DFT results

PdAg2 [Pnma]; HISS; theoretical electronic band gap 0.00 eV
LaCdGa2Al4 [P4/mmm]; HSE; theoretical electronic band gap 0.00 eV
Nb$_{2}$CSe$_{2}$ [P$\bar{3}$m1], freestanding sheet, 2 layers; rVV10; theoretical electronic band gap 0.00 eV
Ba$_{3}$Sr$_{2}$SnS$_{6}$ [C2]; r²SCAN; theoretical electronic band gap 2.22 eV
BaPdGa, (110) slab, about 10 Å thick (on the ordered crystal's own axes); HISS; theoretical electronic band gap 0.00 eV
RbHgF$_{2}$Br (110) [P2$_{1}$/m], 3.9 Å film; GGA-PBEsol; theoretical electronic band gap 3.10 eV
La$_{6}$Ag$_{5}$Al (100) [Cmmm], 7.9 Å film; HSE; theoretical electronic band gap 0.00 eV
CaAgGe$_{2}$ (001) [Pnma], 11.1 Å film; HSE; theoretical electronic band gap 0.00 eV
V$_{3}$W$_{3}$Mo$_{2}$ (010) [Immm], 8.7 Å film; HSE; theoretical electronic band gap 0.00 eV
layered hexagonal MgMoN$_{2}$ (11$\bar{2}$0), 4.3 Å film; HSE; theoretical electronic band gap 0.50 eV
RuIrCo$_{3}$ (010) [Imm2], 7.1 Å film; HSE; theoretical electronic band gap 0.00 eV
ScGe$_{3}$ (001) [Cmcm], 3.8 Å film; DFT-LDA; theoretical electronic band gap 0.00 eV
SnGe$_{3}$ [Cmcm]; vdW-DF3-opt1; theoretical electronic band gap 0.00 eV
CsRbBr$_{2}$F$_{2}$ [I4mm]; HSEsol+SOC; theoretical electronic band gap 3.63 eV
BaSiTe$_{3}$ (100) [P$\bar{1}$], 22.6 Å film; HSE; theoretical electronic band gap 1.82 eV
Sn2PtSe2S4 [Cm]; HSE06+D3; theoretical electronic band gap 1.65 eV